Simulation summary

Task: estimate the r2SCAN+U result for monoclinic Bi2MnScO6 [C2/c].
Answer: volume 13.1 Å³/atom

Q: What does r2SCAN give for monoclinic Ni3PdSn4 (10-3) [P21/m] (spin polarisation off)?
A: The work function is 4.31 eV.

Q: What does RPBE give for hexagonal HoMn6Ge6 (0001) [P6/mmm] (slab: large)?
A: The adsorption energy of N by RPBE is -0.71 eV, the adsorption energy of O by RPBE is -0.71 eV and the adsorption energy of N less that of O by RPBE is -0.008 eV.

Q: What does r2SCAN+rVV10 give for monoclinic BaSr2Y2Cu2PtO10 [Cm]?
A: The holes' least distance to the next band, among the states near their edge is 0.24 eV, the hole mass in the lightest direction is 3.16 mₑ, the hole mass in the heaviest direction is 45.67 mₑ, the distance from the holes' edge to the other spin's is 0.04 eV and the holes' distance to the next band at their edge is 0.61 eV.

Task: estimate the r2SCAN+rVV10 result for hexagonal BaGa(BO3)F2 (10-10) [P63/m].
Answer: surface energy 1.11 J/m2

Task: estimate the r2SCANh result for monoclinic Ge23SbO48 [C2].
Answer: energy of formation -1.73 eV/atom

Task: estimate the r2SCAN result for Cu_i in hexagonal TaNi6Al [P63/mmc].
Answer: binding energy of one added Cu atom -4.15 eV, volume that one added Cu atom takes up 17.5 Å³ and change of the cell's net moment with one Cu atom added 0.00 μB

Q: What does r2SCAN give for Fe64CoSi63 [Pm-3m]?
A: The calculated band gap is 0.00 eV.

Task: estimate the r2SCAN, against HSE06's band edges result for Sb_S in rocksalt magnesium sulphide [Fm-3m].
Answer: defect's donor level, below the conduction-band bottom 2.40 eV, peak of the defect's emission 1.33 eV and defect's classical barrier to capture 0.76 eV

Task: estimate the r2SCAN+rVV10 result for monoclinic HfZr4O (100) [C2/c].
Answer: surface energy 2.14 J/m2

Task: estimate the r2SCAN result for orthorhombic Sr2ZnS3 (101) [Pnma].
Answer: surface energy 0.62 J/m2

Task: estimate the r2SCAN+rVV10 result for Cs15KTa8I48 [F-43m].
Answer: energy of formation -1.12 eV/atom